Computed values

## Au3Ni [P4/mmm]
DFT (LDA) results
calculated bandgap energy: 0.00 eV